First-principles data

Formula  Space group  Case  Theory  Remark  Result
Be3Cd2Zn2Se7  Cm  -  DFT (PBEsol)  -  computed width of the largest electronic gap close to EF 1.174 eV; computed electronic gap between occupied and empty levels 1.174 eV
Ba₄NO₅Sr₂  P1  mid pair  B3LYP  doubtful  computed width of the largest electronic gap close to EF 1.879 eV
BaHgNaSb  F4̄3m  neutral sodium on the barium site, 32 atoms per supercell  BLYP  -  computed width of the largest electronic gap close to EF 0.624 eV; computed electronic gap between occupied and empty levels 0.000 eV
AcBrHI  R3m  bromine-site chlorine, sublattice concentration 1/7  DD-r2SCANH  -  computed width of the largest electronic gap close to EF 5.652 eV; computed electronic gap between occupied and empty levels 5.652 eV
BaLa₂S₅Zn  I4/mcm  zinc-site indium, sublattice concentration 1/4  HSE06 hybrid DFT  -  computed width of the largest electronic gap close to EF 2.029 eV; computed electronic gap between occupied and empty levels 0.000 eV
Ba2YbNbO6  Fm-3m  -  HSE06 hybrid DFT  4f levels left out  computed width of the largest electronic gap close to EF 4.490 eV; computed electronic gap between occupied and empty levels 4.490 eV
O₈SiTi₃  Cm  titanium-site hafnium (5-fold site), sublattice concentration 1/9  AK13  -  computed width of the largest electronic gap close to EF 3.185 eV; computed electronic gap between occupied and empty levels 3.185 eV
PdPt₃Se₈  -  neutral vacancy on the selenium sublattice (next to 1 Pd and 2 Pt) in a sheet, 48 atoms per supercell  MS1  -  computed width of the largest electronic gap close to EF 0.493 eV; computed electronic gap between occupied and empty levels 0.493 eV